* wurtzite AlN (P63mc), Ir on Al's site, charge 0, spin 1, about C3v symmetry, nucleus: Al with 4 N at 1.88 to 1.91 Å, 2.96 Å from the atom with the most spin, mean of 3 alike: HSE06 (remark: the isotropic part lacks core polarization) isotropic component of the aluminum-27 hyperfine interaction -2.35 MHz, axial part b of the aluminum-27 hyperfine interaction (A∥ = A_iso + 2b) 0.61 MHz
* amorphous Ga-Zn-O with Ga:Zn = 2:1, O atom (neighbours Ga at 1.83 Å (which has 4 O), Ga at 1.89 Å (4 O), Zn at 2.02 Å (4 O)), no defects, quench #1, broadening = 1 eV, energy calibrated to expt. ZnO peak: r2SCAN with half a core hole (remark: not checked against measurements; a learned potential made the glass) O K-edge absorption cross section at the 1st of 3 peaks 1.16 Mb, O K-edge XANES peak height (absolute cross section, 2nd of 3 peaks) 0.58 Mb, σ_abs at the 3rd of 3 O K-edge peaks 0.55 Mb